formula, symmetry, functional, mean distance d_avg of the 4 nearest atoms from the C site [Å]
C5 Si7, Cm, GGA-PBEsol, 1.847
C2 O10 Si3, C2, r²SCAN, 1.390
C1 N4 Sn2, Pm, GGA-PBEsol, 1.638
ordered CGe0.6Si0.4, Cm, GGA-PBE, 1.900
Ge13C3, Cm, GGA-PBEsol, 2.104
C1 Si7, Cm, GGA-PBEsol, 2.005
silicon carbide, Cm, GGA-PBE, 1.769
C3 O8 Sn1, C2, GGA-PBEsol, 1.404
C7Sn, Cm, GGA-PBEsol, 1.734